Fe5Ni (space group P-3m1, trigonal) / revTPSS (remark: doubtful: it includes the strain energy of another functional's geometry) / formation energy 0.12 eV/atom